At the r²SCAN level, Ag2MgSe4Sn (I-42m, tetragonal) shows a mass per unit volume of 5.11 g/cm^3, a formation energy with respect to competing phases of 13 meV per atom and an E_coh of 3.18 eV/atom. According to HSE06+D3, BeP2Sn (I-42d, tetragonal) has a calculated band gap of 1.55 eV. At the band alignment (HSE06, as a correction to r2SCAN) level, barium metastannate(10-1) (C2/c, monoclinic) (remark: about 0.6 eV more on a face of like energy) shows a limiting energy barrier from GaN at the lowest-energy facet with the HSE06 hybrid functional of -0.46 eV. At the the study of doping limits (r2SCAN, against HSE06's band edges) level, CaO4Y2 (Pnma, orthorhombic) shows a p-type Fermi-level pinning energy above the valence-band maximum of 1.60 eV and an n-type pinning energy below the CBM of 0.41 eV. At the r²SCAN level, IKO6Pb(11-24) (P312, trigonal) shows a surface formation energy of 0.56 J m⁻². According to r2SCAN+rVV10, In17Se27Tc (P1, triclinic) (remark: the magnetic order is undecided) has a magnetic moment per atom of 0.00 Bohr magnetons per atom. According to r²SCAN, Li2HgHfF8 (I-4) has a mass per unit volume of 6.49 g/cm^3, a formation energy with respect to competing phases of -5 meV per atom and an E_coh of 4.61 eV/atom. At the r2SCAN+rVV10 level, titanium triselenide (P21/m, monoclinic) shows an average volume per atom of 21.8 Å^3/atom.